Computed values

Mn2NiO8 [P-3, trigonal] was studied in HISS, where its computed band gap equals 2.28 eV. Within rVV10, O3Sn2Zn [Pmn2_1, orthorhombic] is found to have a formation enthalpy of -1.32 eV/atom. The (010) surface of YScFe2CGe2 [Cm] (5.8 Å film) was studied in HSE03, where its density of states N(E) averaged over approximately EF ± 0.2 eV equals 0.473 states/eV per atom, its spin polarisation in the vicinity of the Fermi level equals 13.57 % and its largest local magnetic moment (spin contribution) equals 2.370 Bohr magnetons. A palladium substitutional on platinum in Fr2H2Pt [I4/mmm, tetragonal] (substituted fraction x = 1/5) was studied in r2SCAN, where its substitution energy equals 0.39 eV.